Crystal & Space group & Case & Functional & Result \\
\hline
Fe2CoPd2Ni3 & C2/m & +1.6% biaxial strain in the (010) plane & GGA-PBEsol & longest distance from Pd to its first shell of neighbours 2.589 Å \\
TiPd$_{4}$AlI$_{2}$ (titanium palladium aluminum iodide) & Imm2 & +1.2% biaxial strain in the (001) plane & PBE+D3(BJ) & longest distance from Pd to its first shell of neighbours 2.864 Å; strain normal to the (001) plane -1.606 % \\
orthorhombic palladium monogermanide & - & - & GGA-PBE & longest distance from Pd to its first shell of neighbours 3.034 Å \\
PdNiSi2 & Pmm2 & - & GGA-PBEsol & longest distance from Pd to its first shell of neighbours 2.846 Å \\
intermetallic Co$_{2}$Pd & Immm & +1.5% biaxial strain in the (001) plane & GGA-PBEsol & longest distance from Pd to its first shell of neighbours 2.628 Å; strain normal to the (001) plane -1.400 % \\
intermetallic PtPdAu$_{2}$ & P2/m & +0.75% uniaxial strain along [100] & GGA-PBEsol & longest distance from Pd to its first shell of neighbours 2.831 Å; mean transverse strain -0.272 % \\
PtPd$_{2}$NiGe$_{4}$ (platinum palladium nickel germanide) & Pm & -3% biaxial strain in the (001) plane & GGA-PBE & longest distance from Pd to its first shell of neighbours 3.043 Å; strain normal to the (001) plane 3.695 % \\
intermetallic PdAuSn$_{8}$ & C222 & - & GGA-PBEsol & longest distance from Pd to its first shell of neighbours 2.791 Å \\